Calculated properties

plasma-free ALD of W metal on W(110) by successive pulses of WCl$_{6}$, O$_{2}$ and H$_{2}$, doses: 10 Pa for 2 s then 100 Pa for 10 s then 100 Pa for 10 s, with 5 s purges by a mean-field microkinetic model on rev-vdW-DF2 (worse than guessing on published processes) (remark: this model missed its lab check; saturation is unsure, as dense layers rebuild the surface; no growth of W, with solid W17O47 favoured; that may be false, as this functional puts deposition too far uphill) => net growth per cycle of tungsten at a deposition temperature of 100 °C 0.00 atoms/nm², net growth per cycle of tungsten at a deposition temperature of 200 °C 0.00 atoms/nm², net growth per cycle of tungsten at a deposition temperature of 300 °C 0.00 atoms/nm², net growth per cycle of tungsten at a deposition temperature of 400 °C 0.00 atoms/nm²